{"formula": "non-crystalline Ga-Zn oxide of metal composition Ga:Zn = 1:5", "case": "O atom (bonded to 1 Ga and 3 Zn; 3.26 Å from the defect) at interstitial H (charge -1; as H on metal; nearest metals Zn at 1.6 Å, Ga at 2.6 Å, Zn at 2.7 Å, Zn at 3.0 Å and Ga at 3.0 Å)", "xc": "r2SCAN", "remark": "such values missed their lab check; a learned potential made the glass; usually not the lowest form at this charge; includes a lasting rearrangement of the glass", "¹⁷O quadrupole coupling C_Q (eQV_zz/h) [MHz]": 2.69, "asymmetry parameter of the nuclear quadrupole interaction": 0.65}
{"formula": "amorphous In-Ga oxide (In:Ga = 1:2)", "case": "O atom (bonded to 1 In and 3 Ga at 1.90 to 2.59 Å), defect-free, quenched sample 3", "xc": "HSE06 on r2SCAN geometries", "remark": "such values missed their lab check; a learned potential made the glass", "¹⁷O quadrupole coupling C_Q (eQV_zz/h) [MHz]": 4.05}